Simulation summary

We ran HSE06+D3(BJ) on V_O + H near the interface of amorphous SiO2 on single-layer MoS2 (z = 1.8 Å into amorphous SiO2, with z = 0 at interface 1) (remark: one site in one model; a metastable level; the passivant doesn't stay bonded at the defect; includes a wider rearrangement of the stack; an unsure charge correction; this method missed its lab check) and found that its (+3/+2) charge transition level above the VBM of monolayer MoS2 is 0.80 eV.